When S on C's site next to Ti on Si's site in 4H-SiC (P63mc) (4H polytype, charge +1, Cs but nearly C3v symmetry) is calculated with RPBE at r2SCAN's lattice, the mean separation of the defect's sulfur atom from 3 neighbouring silicon atoms is 2.180 Å.